wurtzite GaN (P63mc), Cd on Ga's site next to Ge on Ga's site, charge +1, spin 1/2, about C1 symmetry, nucleus: Ga with 4 N at 1.93 to 1.95 Å, 1.95 Å from the atom with the most spin, the higher in isotropic coupling's size of 2 such
functional: HSE06 hybrid DFT
remark: the isotropic part lacks core polarization
isotropic ⁶⁹Ga hyperfine coupling a: -86.6 MHz
axial ⁶⁹Ga hyperfine coupling b (A∥ = a + 2b): 1.29 MHz

beta-Ga2O3 (C2/m), Re on Ga's site, charge +2, spin 1, on the Ga site with 6 O at a mean 2.00 Å, about C1 symmetry, nucleus: Ga with 6 O at 1.90 to 2.18 Å, 3.14 Å from the atom with the most spin
functional: HSE06 hybrid DFT
remark: the isotropic part lacks core polarization
isotropic ⁶⁹Ga hyperfine coupling a: 62.6 MHz
axial ⁶⁹Ga hyperfine coupling b (A∥ = a + 2b): 2.01 MHz